DFT results

According to HSE, the (1 0 0) orthorhombic Au3Al2 surface (Pnma) (film thickness 6.0 Å) has a calculated band gap E_g of 0.00 eV.
According to PET-OMat-S (machine-learned potential), Pd5Au (Cmmm) has a mean atomic volume of 15.7 Å³/atom.
At the rVV10 level, hexagonal UAu2 (P6/mmm) (remark: not the ground state) shows a total magnetic moment per atom of 0.75 μB/atom.
According to r²SCAN, the (10-10) hexagonal Hf2Mn3Ga surface (P6_3/mmc) (film thickness 4.2 Å) has an average nearest-neighbor distance of 2.573 angstrom, an extent of the slab's atomic coordinates along the surface normal of 3.586 angstrom and a shortest interatomic distance of 2.354 angstrom.
According to HSE12, the (1 1 0) tetragonal MnPd3Al4 surface (P4/mmm) (film thickness 6.3 Å) (remark: doubtful) has an E_vac − E_F of 4.86 eV.
According to HSE, orthorhombic Sr2Ir4SnSb3 (C222) has a N(E) within ~0.4 eV of E_F of 0.391 states/eV per atom.
At the GGA-PBEsol level, cubic BaSrZrMnO6 (F-43m) (remark: not the ground state; doubtful) shows an average electron effective mass of 0.69 m0.
According to DFT-LDA, a neutral Cd vacancy in Rb2Cd2SSe2 (C2/m) (28-atom cell, from the pure elements) (remark: doubtful: it includes the strain energy of another functional's geometry) has a formation energy E_f of 3.28 eV.
According to r²SCAN, Ga2B3N5 (Cm) has a lattice parameter a of 9.196 angstrom, a lattice constant b of 2.779 angstrom and a cell length c of 6.956 angstrom.
At the OFR2 level, orthorhombic Hf2ZrIrN (Cmcm) shows a N(E) within ~0.4 eV of E_F of 0.507 states/eV per atom.
At the optB88-vdW level, Rh substituting for Ta in Ta2Si (I4/mcm) (1 in 16) shows a N(E) within ~0.4 eV of E_F of 0.587 states/eV per atom.
According to mBEEF, HfTi2C (Cmmm) (remark: doubtful: it includes the strain energy of another functional's geometry) has a ΔE_f of -0.48 eV/atom.
According to DFT-LDA, a neutral interstitial copper atom in monoclinic tin dichloride (C2/m) (27-atom host supercell) has a calculated largest energy gap near the Fermi level of 0.994 eV and a calculated electronic gap between occupied and empty levels of 0.000 eV. As measured, undoped SnCl2 (Pnma) has a band gap of 3.9 eV.
At the HISS+SOC level, YMoN3 (P21/m) shows a calculated minimum vertical band gap of 2.861 eV.
According to GGA-PBEsol, a neutral Al vacancy (site 2 of 3) in In2Al5Sb7 (Imm2) (28-atom cell) has an average outward relaxation of the first-neighbor shell around the defect of -0.379 angstrom and a maximum displacement of a host atom from its unrelaxed position of 0.750 angstrom.
According to r2SCAN+SOC, the (0 0 1) tetragonal Sc2TiNbGe2 surface (P-4m2) (film thickness 22.0 Å) has a surface energy of 1.01 J/m^2.
At the HSE06+D3(BJ) level, 1T-VS2 (P-3m1) (remark: doubtful) shows a calculated band gap E_g of 0.42 eV.
At the HSE level, the (0 0 1) monoclinic KNaZnSe2 surface (C2/c) (film thickness 8.1 Å) shows a conduction band minimum below the vacuum level of 2.38 eV.
At the r²SCAN level, Ge substituting for Sn in ZnSnO3 (R32) (7.14% Ge) (remark: doubtful: the cell isn't fully relaxed) shows a calculated largest energy gap near the Fermi level of 1.873 eV and a calculated electronic gap between occupied and empty levels of 1.873 eV. In experiments on ZnSnO3 (phase not stated), the band gap is 3.5 eV (1e+20 carriers per cm³).
At the BEEF-vdW level, monoclinic Zr4Ta2Si4C (C2/m) shows a mean atomic volume of 18.6 Å³/atom.
According to r2SCAN+D4, Han purple (BaCuSi2O6) (I4/mmm) has a largest local spin magnetic moment μ_spin of 0.680 μ_B.
At the HSE level, the (0 1 0) monoclinic CuIrS2 surface (P2_1/m) (film thickness 12.5 Å) shows a conduction band minimum below the vacuum level of 4.63 eV.
At the r²SCAN level, sodium on the magnesium site in güggenite (MgCu2O3) (1 of 8 replaced) shows a lattice parameter a of 4.005 angstrom, a lattice constant b of 9.364 angstrom, a cell length c of 3.219 angstrom, an average nearest-neighbor distance at the 6-coordinate dopant site of 2.285 angstrom and a per-atom volume change ΔV/V_0 of 1.011 %.
According to DFT-LDA, tetragonal Co2CrS4 (P-42m) has a total magnetic moment per atom of 0.00 μB/atom.